Computed values

Within DFT-HSE06, B27-TiB (biaxial ε_∥ = +1.2%, (010) plane) is found to have a calculated band gap of 0.0 eV. In experiments on unstrained TiB (Pnma), the band gap is 0 eV (a metal, no gap).
Al4 Cu1 Ni1 (#156) was studied in PET-OMat-S (machine-learned potential) (remark: without LO-TO splitting), where its highest zone-center phonon frequency equals 353 cm⁻¹.
Sn3Se2Te (Cmc21) was studied in SCAN, where its calculated band gap equals 0.2 eV.
Within DFT-HSE06, C3 Lu1 N1 Y7 (#160) (under an applied pressure of 1.5 GPa) is found to have a density of states within about 0.4 eV of the Fermi level of 0.467 states/eV per atom.
Within DFT (LDA), Co1 Fe1 Ni2 (#119) is found to have a lowest optical phonon at the zone centre (negative if imaginary) of 221.0 cm⁻¹.
As1 Ga5 N2 Sb2 (#119) was studied in DFT-PBEsol, where its reflectance at 589 nm equals 29.96 %, its refractive index at 589 nm equals 3.123, its extinction coefficient at 589 nm equals 0.914, its refractive index at 193 nm equals 1.490 and its extinction coefficient at 193 nm equals 2.349.
Ba2 Cu1 In1 O3 S1 (#129) was studied in TPSS (remark: doubtful: the cell isn't fully relaxed), where its volume equals 18 Å³ per atom.
Cu1 Ge2 Mn1 Sr1 (#119) (+3% [001] uniaxial strain, lateral dimensions fixed) was studied in DFT (LDA), where its net magnetic moment equals 0.6 μB per atom.